AgGaSiO4 [I-4] by r2SCAN meta-GGA => elastic constant C11 128 GPa, elastic constant C12 59.6 GPa, elastic constant C13 74.6 GPa, elastic constant C33 108 GPa, elastic constant C44 31.5 GPa, elastic constant C66 31.2 GPa
Dy3NSe3 [Pnma] by r2SCAN meta-GGA => elastic constant C44 43.2 GPa, elastic constant C55 40.5 GPa, elastic constant C66 17.4 GPa
Ti2Lu2O7 [C2/m] by r2SCAN meta-GGA => elastic constant C46 15.8 GPa
Pb2GeS4 [P21/c] by r2SCAN+rVV10 => elastic constant C44 24.7 GPa, elastic constant C55 14.4 GPa, elastic constant C66 9.6 GPa, elastic constant C15 -7.5 GPa, elastic constant C25 2.4 GPa, elastic constant C35 -2.5 GPa
Ga2In2Ag5 [C2/m] by r2SCAN meta-GGA => elastic constant C44 12.8 GPa, elastic constant C55 29.4 GPa, elastic constant C66 15.4 GPa, elastic constant C15 -20.3 GPa, elastic constant C25 -7.0 GPa, elastic constant C35 -14.1 GPa
PtLaSiN [P4/nmm] by r2SCAN meta-GGA => elastic constant C11 206 GPa, elastic constant C12 104 GPa, elastic constant C13 122 GPa, elastic constant C33 318 GPa, elastic constant C44 80.9 GPa, elastic constant C66 39.8 GPa
Ru2Sr2GeSi [P4mm] by r2SCAN meta-GGA => elastic constant C11 153 GPa, elastic constant C12 43.9 GPa, elastic constant C13 22.2 GPa, elastic constant C33 16.3 GPa, elastic constant C44 26.4 GPa, elastic constant C66 71.3 GPa
AuCaSrSi3 [Fmmm] by r2SCAN meta-GGA => elastic constant C44 32.8 GPa, elastic constant C55 71.6 GPa, elastic constant C66 38.6 GPa
InAg5La6 [Cmmm] by r2SCAN meta-GGA => elastic constant C44 22.0 GPa, elastic constant C55 25.1 GPa, elastic constant C66 10.2 GPa
Zn2AgCa [Cmcm] by r2SCAN meta-GGA => elastic constant C44 20.7 GPa, elastic constant C55 27.3 GPa, elastic constant C66 15.1 GPa
C12H10N2PtS2 [C2/c] by r2SCAN+rVV10 => elastic constant C46 1.9 GPa
Ga6Cr2Zr3 [Pmmn] by r2SCAN meta-GGA => elastic constant C11 210 GPa, elastic constant C12 61.0 GPa, elastic constant C13 49.1 GPa, elastic constant C22 201 GPa, elastic constant C23 61.4 GPa, elastic constant C33 213 GPa
C2H10N2O6P2Zn2 [P21/c] by r2SCAN+rVV10 => elastic constant C11 41.2 GPa, elastic constant C12 39.1 GPa, elastic constant C13 28.6 GPa, elastic constant C22 90.3 GPa, elastic constant C23 30.1 GPa, elastic constant C33 42.1 GPa
Ba2Ca2BiSbSe [I4mm] by r2SCAN+rVV10 => elastic constant C11 87.6 GPa, elastic constant C12 10.2 GPa, elastic constant C13 10.4 GPa, elastic constant C33 81.7 GPa, elastic constant C44 13.6 GPa, elastic constant C66 20.6 GPa
C2H9NO6P2 [P-1] by r2SCAN+rVV10 => elastic constant C45 -2.1 GPa, elastic constant C46 -2.4 GPa, elastic constant C56 0.7 GPa
C4H7N2O3PZn [P212121] by r2SCAN+rVV10 => elastic constant C44 10.3 GPa, elastic constant C55 7.1 GPa, elastic constant C66 10.2 GPa